MgSi2C2 in P6_3/mmc was studied in hybrid DFT (HSE06), where its net magnetization equals 0.00 μB per atom. the bismuth iron scandium oxide Bi2FeScO6 in P2_1 was studied in r2SCAN+U, where its net magnetization equals 0.00 μB per atom. Within DFT (r2SCAN), TiV9W2Si4 in P-4m2 is found to have a net magnetization of 0.00 μB per atom. Within DFT (r2SCAN), the beryllium gallium oxide BeGa2O4 in R-3 is found to have a net magnetization of 0.00 μB per atom.